According to HSE, substitutional S on the I site ($\mathrm{S_{I}}$) (next to 3 Cs, 1 In and 2 Rb) in InRbCs$_2$I$_4$ (P2/m) (1 in every 16 substituted) has a unit-cell parameter a of 9.302 Å, a lattice parameter b of 5.314 Å, a lattice parameter c of 9.106 Å, an average bond length at the dopant site (6 nearest neighbors) of 3.424 Å and a ΔV/V (per-atom volumes) of -0.781 %.